First-principles data

With RPBE at r²SCAN's lattice, we obtain for C on Si's site next to Ti on Si's site in β-Si3N4 (space group P63/m) (charge 0, Cs symmetry) an interatomic distance d_C–N from the defect C, averaged over 2 adjacent N atoms of 1.493 Å.